chalcopyrite cadmium silicon arsenide by PET-MAD-S 1.6+D3(BJ) (machine-learned potential) => elastic tensor component C44 46.53 GPa, Poisson's ratio (Hill) 0.281, polycrystalline longitudinal elastic wave velocity vl 4.690 km/s, transverse elastic wave velocity in the polycrystal 2.587 km/s, Debye temperature from elastic constants 299.3 K
ordered Cd0.5Mg0.25Zn0.25S0.75Te0.25 (Pm), point defect S_i[0], 32-atom cell, from the pure elements by r2SCAN+SOC (remark: doubtful: it includes the strain energy of another functional's geometry) => E_form 1.29 eV
ordered Si1.5Ge0.5C (Imm2), (1 0 0) slab, 4.7 Å film by DFT (PBEsol) => mean nearest-neighbour (NN) spacing 1.954 Å, film thickness measured between the outermost atomic centers 4.417 Å, shortest interatomic contact 1.815 Å
SrLaGaO4 (strontium lanthanum gallate) (I4mm), point defect Sr_La[0], 35-atom cell, from the pure elements by MACE-MPA-0 (machine-learned potential) => E_form 2.32 eV